r²SCAN+rVV10 gives bis(ethylcyclopentadienyl)ruthenium adsorbed on a full inhibitor layer of pyridine (bound by pyridine → pyridine*; 2.5 per nm²), less one molecule per cell, on pristine Ru(0001) (in-plane cell area 1.57 nm²) a shortest distance from the molecule's H to the surface's Ru of 2.67 Å, a height of the precursor's Ru above the undisturbed layer's top heavy atom of 2.2 Å and a net Bader charge of the adsorbed molecule of -0.07 e.